First-principles data

Calculations on Ag5AuGa2 (Immm) with r²SCAN yield an Ag–Ga nearest-neighbor distance of 2.65 angstrom and an Au–Ga nearest-neighbor distance of 2.87 angstrom.

With r²SCAN, we obtain for YMnC2 (Cmcm) a calculated energy gap of 0.00 eV.

With r²SCAN, we obtain for LaRu2PdGa4 (R-3m) a mean Bader basin volume V_Bader of La of 23.5 Å^3, a mean Bader basin volume V_Bader of Ru of 20.0 Å^3, a mean Bader basin volume V_Bader of Pd of 15.7 Å^3 and a mean Bader basin volume V_Bader of Ga of 15.2 Å^3.

With r²SCAN, we obtain for CoNiB (Fdd2) a Co 3d contribution to N(E_F) in states per eV per Co atom of 0.81, a Ni 3d contribution to N(E_F) in states per eV per Ni atom of 0.75 and a B 2p contribution to N(E_F) in states per eV per B atom of 0.10.